Simulation summary

We ran r²SCAN+D4 on CsSrBiBr6 (space group P312) (remark: doubtful: it includes the strain energy of another functional's geometry) and found that its enthalpy of formation is -1.8 eV/atom.

When L12 MnNi3 is calculated with DFT (PBEsol), the magnetic moment per atom is 1.1 μB/atom. In experiments on it, the saturation moment per atom is 1.015 μB (ordered, annealed 3 weeks at 470 C, extrapolated to infinite field and 0 K, specific magnetization).

We ran LDA (VWN) on Sr2TeH2 (space group I4/mmm) and found that its harmonic mean of the directional hole effective masses is 0.620 mₑ.

We ran r²SCAN+rVV10 on LaNiGe2Sn (space group I4mm) and found that its density of states within about 0.2 eV of the Fermi energy is 0.257 states/eV per atom.